Simulation summary

compound; symmetry; system; theory; Rh–Sb nearest-neighbour bond length for charge +1 [Å]; distance of the Rh atom from the lattice site, charge +1 [Å]
AlGaSb₂; P4̄m2; Rh-on-Al substitution (RhAl), an ordered alloy; r2SCAN+rVV10; 2.55; 0.02